{"formula": "Te5Se", "sg": "C2", "xc": "r²SCAN+D3(BJ)", "mean distance from Te to its 2 nearest neighbours [Å]": 2.798, "mean distance from Se to its 2 nearest neighbours [Å]": 2.627}
{"formula": "Sb8Te5S7", "sg": "Pm, monoclinic", "xc": "PBE+D3(BJ)", "mean distance from Te to its 2 nearest neighbours [Å]": 2.933}
{"formula": "gallium(III) telluride", "sg": "Cc, monoclinic", "xc": "PBE", "mean distance from Te to its 2 nearest neighbours [Å]": 2.665}
{"formula": "Bi2Sb2S3TeSe2", "sg": "Cm, monoclinic", "xc": "PBE+D3(BJ)", "mean distance from Te to its 2 nearest neighbours [Å]": 2.995, "mean distance from Se to its 2 nearest neighbours [Å]": 2.716}